First-principles data

TM gives trigonal ordered SnS1.2Te0.8 in P3m1 (-1.6% biaxial strain parallel to (0001)) an average DOS within approximately ±0.4 eV of the Fermi level of 0.311 states/eV per atom. DFT-r2SCAN predicts that hexagonal Sc3Sb2Te in P63/mmc has an average DOS within approximately ±0.4 eV of the Fermi level of 0.418 states/eV per atom. DFT-r2SCAN gives Hf4MoN3 in P63/mmc an average DOS within approximately ±0.4 eV of the Fermi level of 0.522 states/eV per atom. rVV10 predicts that trigonal ordered WSe1.2Te0.8 in P-3m1 (at the lattice parameters of Pt5Se6Te4) has an average DOS within approximately ±0.4 eV of the Fermi level of 1.137 states/eV per atom, an isotropic shear modulus μ (Hill approximation) of 16.71 GPa, a Young's modulus (Voigt–Reuss–Hill average) of 44.42 GPa, an elastic constant C11 of 69.41 GPa, an elastic constant C12 of 34.99 GPa and an elastic constant C13 of 74.67 GPa. r2SCAN+D3(BJ) gives monoclinic SbTeSe4 in C2/c (+1.5% biaxial strain parallel to (001)) an average DOS within approximately ±0.4 eV of the Fermi level of 0.366 states/eV per atom, a strain energy per atom of 3.294 meV/atom and a mean in-plane stress σ_∥ (positive = tensile) of 1.280 GPa. HISS predicts that Ni4AgSe8 in F-43m has an average DOS within approximately ±0.4 eV of the Fermi level of 0.381 states/eV per atom. DFT (LDA) predicts that ζ-FeZn13 has an average DOS within approximately ±0.4 eV of the Fermi level of 0.259 states/eV per atom. DFT-HSE06 gives hexagonal TiW2AlC2 in P63/mmc (+3% biaxial strain parallel to (0001)) an average DOS within approximately ±0.4 eV of the Fermi level of 0.350 states/eV per atom.